{"compound": "Zr2WReS8", "space_group": "#25", "system": "+1.5% shear strain between [100] and [001]", "method": "rev-vdW-DF2", "density of states within about 0.4 eV of the Fermi level [states/eV per atom]": 0.434, "energy relative to the unstrained cell [meV/atom]": 0.580, "shear stress [GPa]": 0.624}
{"compound": "CoNi4Au3", "space_group": "#65", "method": "GGA-PBEsol", "volume [Å³ per atom]": 12.9}